Simulation summary

DFT-PBEsol run on hexagonal Lu2 N1 S1 in P63/mmc, No. 194 (remark: without LO-TO splitting) finished: top zone-centre optical mode = 434 cm-1
CHGNet 0.3.0 (machine-learned potential) run on tetragonal Hf1 O10 Ta2 W1 in P4mm, No. 99, +5.4% shear strain between [110] and [001] (remark: without LO-TO splitting) finished: top zone-centre optical mode = 957 cm-1
DFT-r2SCAN run on orthorhombic Bi2SiO5 in Cmc21, No. 36, -1% biaxial strain in the (100) plane (remark: without LO-TO splitting) finished: top zone-centre optical mode = 1046 cm-1
HSE06+D3 run on trigonal Ca2 Cl2 S1 in P-3m1, No. 164 (remark: without LO-TO splitting) finished: top zone-centre optical mode = 292 cm-1
PET-MAD-S 1.6 (machine-learned potential) run on YSc6AlN8 in Cmmm (remark: without LO-TO splitting) finished: top zone-centre optical mode = 657 cm-1
DFT-r2SCAN run on D019 Fe3Ga in P63/mmc, +1.6% uniaxial strain along [0001], other dimensions held (remark: without LO-TO splitting) finished: top zone-centre optical mode = 291 cm-1
EAM (force field) run on trigonal Al1 Cu1 Ni1 Zr1 in P-3m1, No. 164 (remark: without LO-TO splitting) finished: top zone-centre optical mode = 307 cm-1
DFT-r2SCAN run on Mg2Zn3CdS2Se4 in P1, -1.5% biaxial strain in the (100) plane (remark: without LO-TO splitting) finished: top zone-centre optical mode = 362 cm-1
DFT-PBEsol run on monoclinic As2 In1 P2 Tl3 in C2, No. 5 (remark: without LO-TO splitting) finished: top zone-centre optical mode = 302 cm-1
SevenNet-l3i5 (machine-learned potential) run on tetragonal Ga2 Y1 Zn2 in I4/mmm, No. 139, at 4.5 GPa (remark: without LO-TO splitting) finished: top zone-centre optical mode = 260 cm-1
DFT-PBEsol run on orthorhombic-II ZrO2 (remark: without LO-TO splitting) finished: top zone-centre optical mode = 679 cm-1 [experiment: ZrO2 (monoclinic, P21/c): highest zone-centre phonon = 757 cm⁻¹ (highest Raman-active mode, Raman spectroscopy)]
DFT-HSE06 run on ZrVP in I4/mmm (remark: without LO-TO splitting) finished: top zone-centre optical mode = 393 cm-1
DFT-PBEsol run on triclinic Hf3 P4 Sb2 Sr3 in P-1, No. 2, on the lattice of Ba3Hf3Sb2P4 (remark: without LO-TO splitting) finished: top zone-centre optical mode = 294 cm-1
DFT-HSE06 run on cubic F6 Ni1 Zr1 in Fm-3m, No. 225, +0.75% biaxial strain in the (001) plane (remark: without LO-TO splitting) finished: top zone-centre optical mode = 657 cm-1
DFT-PBEsol run on rhombohedral Fe1 Ga1 La2 O6 in R-3, No. 148 (remark: not the ground state; without LO-TO splitting) finished: top zone-centre optical mode = 676 cm-1
MACE-MPA-0 (machine-learned potential) run on orthorhombic Ge2 Hf1 in Cmcm, No. 63, -4.5% biaxial strain in the (010) plane, other dimensions held (remark: without LO-TO splitting) finished: top zone-centre optical mode = 290 cm-1